r2SCAN+rVV10 run on pristine (010) facet of Pnma NiSi (smallest lattice constant b), surface Ni atom (bonded to 4 Si, and to Cl of the adsorbate; 0.2 Å above the adsorbate-free surface's top heavy atom) beside intact adsorbed SnCl4, coverage 0.89 per nm² (remark: the thin slab distorts; the surface is metastable, as it has a lower form; partly dissociated, with a bond stretched by over 18%; at best metastable, as a reacted form is lower) finished: shortest Ni–Si bond = 2.23 Å, largest bonded Ni–Si distance = 2.36 Å, interatomic distance of the Ni-Cl bond (substrate to adsorbate) = 2.33 Å
PBEsol on r2SCAN geometries run on molybdenum monophosphide (MoP) (P-6m2), Co diffusion via vacancies, on Mo's site, paired with a vacancy of Mo (remark: not checked against measurements; activation energies built on it missed their lab check) finished: E_m in the (001) plane = 3.90 eV, upper bound on the migration barrier for three-dimensional diffusion = 4.52 eV, energy of the highest solute–vacancy exchange transition state above the lowest-energy solute–vacancy pair = 1.24 eV
r2SCAN + T-matrix and Boltzmann transport run on wurtzite aluminium nitride (P63mc), Li-for-Al substitution, charge -2, no free-carrier scattering, 1e20 defects/cm³, averaged over directions (remark: this method missed its lab check on dopants that give free carriers; the defect's scattering is probably a little low) finished: k_L (T = 200 K) = 367 W/(m K), k_L (T = 400 K) = 162 W/(m K), k_L (T = 600 K) = 106 W/(m K)
LAK on r2SCAN geometries run on Ge-doped SnO2 (P42/mnm, 4.17% of Sn sites substituted, 1.1×10²¹ cm⁻³), periodic array of neutral dopants, at the undoped r2SCAN lattice, no spin-orbit coupling (remark: not checked against measurements) finished: electron–dopant scattering potential (rms matrix element × cell volume) for states 0.65 Å⁻¹ apart and 1.50 eV from the band edge = 4 eV Å³
RPBE run on Co (Fm-3m), C trapped at a vacancy, ferromagnetic, C next to 5 Co finished: shortest C-Co interatomic distance = 1.85 Å, distance from C to the nearest ideal Co lattice site (vacant) = 1.67 Å
dielectric-dependent range-separated hybrid r2SCAN run on F on Se's site in free-standing monolayer 2H-MoSe2 finished: upper limit of the stable charge-state range = 1 e, minimum stable charge state = -1 e
GGA-PBEsol run on Si replacing Cu at the (112)[1-10] STGB in θ-CuAl2, one solute atom per 0.83 nm² (remark: not checked against measurements; the fracture surfaces are metastable) finished: Rice-Wang ΔW_sep per solute, most favorable free-surface site on either side of the fracture (< 0 embrittling) = -0.69 eV
HSE06 on r2SCAN+rVV10 geometries run on single-layer SnS with the SnS structure, at +2% biaxial strain, in a form with no polar shift, on the polar form's lattice (remark: not checked against measurements) finished: energy relative to the polar phase = 170.49 meV per 4-atom cell
r2SCAN molecular dynamics run on disilicon dinitride oxide (Si2N2O), O recoil, sinoite structure, axes c < b < a, bonded to 2 Si, 200-atom cell at 0 K, kicked about 3° off [0-10], 100° from pointing at a bonded neighbour, one trajectory after a recoil of 13.1 eV finished: time to peak potential energy = 35.7 fs, recoil atom displacement at peak potential energy = 2.56 Å, shortest N-N interatomic distance in the supercell during the trajectory = 2.55 Å, minimum N–O distance reached in the cell = 1.18 Å, minimum N–Si distance reached in the cell = 1.66 Å, shortest O-O interatomic distance in the supercell during the trajectory = 2.26 Å
r²SCAN run on amorphous In-Ga oxide (In:Ga = 2:1), In atom (bonded to 6 O at 2.07 to 2.23 Å), defect-free, quenched sample 2 (remark: such values missed their lab check, which had only other elements; a learned potential made the glass; the sign means little, as η is near 1) finished: C_Q (e²qQ/h) of ¹¹⁵In = -159 MHz, asymmetry parameter of the nuclear quadrupole interaction = 0.95
r²SCAN run on wurtzite GaN with 16.7% Zn and 16.7% Hf on the cation sublattice, (0001) film at -2% biaxial strain, one quasi-random Ga32Zn8Hf8N48 cell (remark: not checked against measurements) finished: low-frequency dielectric constant for E ⊥ c, clamped cell = 10.39, static dielectric constant parallel to c at constant strain, ε_∥^S = 12.22
ωB97M-V without VV10//ωB97X-D3(BJ) run on gaseous BMe(NH2)2, name: diamino(methyl)borane finished: μ_tot = 1.04 D